First-principles data

We ran GAM on tetragonal Cu2 Fe4 Ni1 Pt5 in I4/mmm, No. 139 and found that its magnetization M is 1.20 μB/atom.

We ran GGA-PBEsol on a (10-10) film of Cu2 Ti1 (about 7 Å thick, with Co for the outermost Cu) and found that its magnetization M is 0.16 μB/atom.